Calculated properties

crystal; space group; system; theory; result
YAu2Si2; #139; spin-orbit: if heavy; Eliashberg theory (on r2SCAN's linear response, with PBEsol's spin-orbit correction); "clean-limit coherence length (r2SCAN, with any SOC correction) 2230 nm; λ_ep⟨(ħω)²⟩ in r²SCAN, including any correction for spin–orbit coupling 169 meV²"
Hf2Ti2N3Cl2; #164; spin-orbit: if heavy; Eliashberg theory (on r2SCAN's linear response, with PBEsol's spin-orbit correction); "clean-limit coherence length (r2SCAN, with any SOC correction) 111 nm; relative spread of the superconducting gap over the Fermi surface (r2SCAN, with any SOC correction) 50 %; λ_ep⟨(ħω)²⟩ in r²SCAN, including any correction for spin–orbit coupling 562 meV²"
C15 TaV2; Fd-3m; spin-orbit: if heavy; Eliashberg theory (on r2SCAN's linear response, with PBEsol's spin-orbit correction); "clean-limit coherence length (r2SCAN, with any SOC correction) 12 nm; relative spread of the superconducting gap over the Fermi surface (r2SCAN, with any SOC correction) 39 %; λ_ep⟨(ħω)²⟩ in r²SCAN, including any correction for spin–orbit coupling 483 meV²"
TaGe2; P6222; spin-orbit: if heavy; Eliashberg theory (on r2SCAN's linear response, with PBEsol's spin-orbit correction); "clean-limit coherence length (r2SCAN, with any SOC correction) 170 nm; relative spread of the superconducting gap over the Fermi surface (r2SCAN, with any SOC correction) 25 %; λ_ep⟨(ħω)²⟩ in r²SCAN, including any correction for spin–orbit coupling 192 meV²"
ordered BaAlSn0.25Si0.75; #187; spin-orbit: if heavy; Eliashberg theory (on r2SCAN's linear response, with PBEsol's spin-orbit correction); "clean-limit coherence length (r2SCAN, with any SOC correction) 38 nm; relative spread of the superconducting gap over the Fermi surface (r2SCAN, with any SOC correction) 27 %; λ_ep⟨(ħω)²⟩ in r²SCAN, including any correction for spin–orbit coupling 183 meV²"
Ta2B2C; #166; spin-orbit: if heavy; Eliashberg theory (on r2SCAN's linear response, with PBEsol's spin-orbit correction); "clean-limit coherence length (r2SCAN, with any SOC correction) 90 nm; relative spread of the superconducting gap over the Fermi surface (r2SCAN, with any SOC correction) 34 %; λ_ep⟨(ħω)²⟩ in r²SCAN, including any correction for spin–orbit coupling 1309 meV²"
Y2Re3Ru; P63/mmc; spin-orbit: if heavy; Eliashberg theory (on r2SCAN's linear response, with PBEsol's spin-orbit correction); "clean-limit coherence length (r2SCAN, with any SOC correction) 57 nm; relative spread of the superconducting gap over the Fermi surface (r2SCAN, with any SOC correction) 32 %; λ_ep⟨(ħω)²⟩ in r²SCAN, including any correction for spin–orbit coupling 180 meV²"
Y2Ir3Si; #166; spin-orbit: if heavy; Eliashberg theory (on r2SCAN's linear response, with PBEsol's spin-orbit correction); "clean-limit coherence length (r2SCAN, with any SOC correction) 87 nm; relative spread of the superconducting gap over the Fermi surface (r2SCAN, with any SOC correction) 34 %; λ_ep⟨(ħω)²⟩ in r²SCAN, including any correction for spin–orbit coupling 197 meV²; thermodynamic critical field H_c at 0 K 44 mT"
Ca3AlGeTe2; #160; spin-orbit: if heavy; Eliashberg theory (on r2SCAN's linear response, with PBEsol's spin-orbit correction); "clean-limit coherence length (r2SCAN, with any SOC correction) 2548 nm; λ_ep⟨(ħω)²⟩ in r²SCAN, including any correction for spin–orbit coupling 110 meV²"
IrTe2; Pa-3; spin-orbit: if heavy; Eliashberg theory (on r2SCAN's linear response, with PBEsol's spin-orbit correction); "clean-limit coherence length (r2SCAN, with any SOC correction) 19 nm; relative spread of the superconducting gap over the Fermi surface (r2SCAN, with any SOC correction) 61 %; λ_ep⟨(ħω)²⟩ in r²SCAN, including any correction for spin–orbit coupling 163 meV²"
Pd6Te5Se; #189; spin-orbit: if heavy; Eliashberg theory (on r2SCAN's linear response, with PBEsol's spin-orbit correction); "clean-limit coherence length (r2SCAN, with any SOC correction) 81 nm; relative spread of the superconducting gap over the Fermi surface (r2SCAN, with any SOC correction) 30 %; λ_ep⟨(ħω)²⟩ in r²SCAN, including any correction for spin–orbit coupling 96 meV²"
Ta5C4; #87; spin-orbit: if heavy; Eliashberg theory (on r2SCAN's linear response, with PBEsol's spin-orbit correction); "clean-limit coherence length (r2SCAN, with any SOC correction) 167 nm; relative spread of the superconducting gap over the Fermi surface (r2SCAN, with any SOC correction) 51 %; λ_ep⟨(ħω)²⟩ in r²SCAN, including any correction for spin–orbit coupling 1039 meV²"